Crystal	Symmetry	System	Theory	Remark	Result
Al₂Ca₃Ge₂	Immm, no. 71	-	r²SCAN + spin-orbit coupling	The undoped crystal's own electrons and holes change the coefficient by 10 μV/K or more up to 10²¹ per cm³ at 300 K, up to 10²¹ at 600 K and up to 10²¹ at 900 K, and the second set's often at heavier doping and lower temperature too. Those values, of which some even have their sign reversed, hang on the overlap, and on giving electrons and holes the same relaxation time. r2SCAN can close a real gap. HSE06 gives these bands no gap	intrinsic carrier concentration at 300 K 2.9e+21 cm^-3; intrinsic carrier concentration at 600 K 2.9e+21 cm^-3; intrinsic carrier concentration at 900 K 2.9e+21 cm^-3
Ba₂BO₃Br	P3̄m1, no. 164	-	DFT-r2SCAN	-	highest polar longitudinal optical phonon frequency 1278 1/cm
Y2WO6	P212121	at 300 K	DFT-r2SCAN	-	lattice contribution to the thermal conductivity parallel to a 3.4 W/m-K; lattice contribution to the b-axis thermal conductivity 3.3 W/m-K; κL along c 3.3 W/m-K
ScAgSrSe₃	P2₁/m, no. 11	valence-band holes	HSE06 + spin-orbit coupling	-	thermopower at 300 K for a doping level of 1e+18 cm⁻³ 458 μV/K; thermopower at 300 K for a doping level of 1e+19 cm⁻³ 265 μV/K; thermopower at 300 K for a doping level of 1e+20 cm⁻³ 108 μV/K; thermopower at 300 K for a doping level of 1e+21 cm⁻³ 19 μV/K
AgNa₂P₂O₇	C2/c, no. 15	-	DFT-r2SCAN	-	specific heat capacity at constant volume cV (T = 298 K) 0.635 J g⁻¹ K⁻¹
BaNd2CoO5	Immm	-	r²SCAN+U	has imaginary modes; without LO-TO splitting	highest optical phonon frequency at Γ 710 1/cm
delta-Al₃Pd₂	-	-	DFT-r2SCAN	-	rms thermal displacement of Pd atoms parallel to c at 298 K 0.065 Å; Pd RMS displacement ⊥ c at 298 K 0.069 Å; rms thermal displacement of Al atoms parallel to c at 298 K 0.084 Å; Al RMS displacement ⊥ c at 298 K 0.081 Å
Al4GeS7	Pmn21	-	DFT-r2SCAN	-	maximum phonon frequency 553 1/cm; highest zone-center longitudinal optical phonon frequency 553 1/cm; arithmetic mean of the phonon frequencies 261 1/cm; first-moment Debye temperature 501 K; width of the widest forbidden frequency range between phonon bands 16 1/cm; zero-point vibrational energy (ZPVE) 48.6 meV/atom
Ba₅P₂O₂	Ima2, no. 46	free carriers (electrons)	r²SCAN + spin-orbit coupling	-	thermopower at 900 K for a doping level of 1e+18 cm⁻³ -588 μV/K; thermopower at 900 K for a doping level of 1e+19 cm⁻³ -393 μV/K; thermopower at 900 K for a doping level of 1e+20 cm⁻³ -218 μV/K; thermopower at 900 K for a doping level of 1e+21 cm⁻³ -100 μV/K
Cd2Ru(CN)6	P-31m	at 300 K	DFT-r2SCAN	-	phonon frequency at 50% of cumulative κ_lat (grain size 100 nm) 48 1/cm; phonon frequency at 90% of cumulative κ_lat (grain size 100 nm) 152 1/cm
MnMgCa₃O₆	R3̄c, no. 167	for T = 300 K	r²SCAN+U	-	median free path ℓ of the phonons that carry heat 26 nm; median group velocity of heat-carrying phonons 4.3 km/s; median lifetime of heat-carrying phonons 4.9 ps
zinc-blende ZnPo	-	-	r²SCAN+rVV10	-	phonon contribution to the Helmholtz free energy (T = 50 K) 18 meV/atom; phonon contribution to the Helmholtz free energy (T = 100 K) 10 meV/atom; phonon contribution to the Helmholtz free energy (T = 200 K) -21 meV/atom; phonon contribution to the Helmholtz free energy (T = 298 K) -63 meV/atom; phonon contribution to the Helmholtz free energy (T = 600 K) -237 meV/atom; phonon contribution to the Helmholtz free energy (T = 1000 K) -528 meV/atom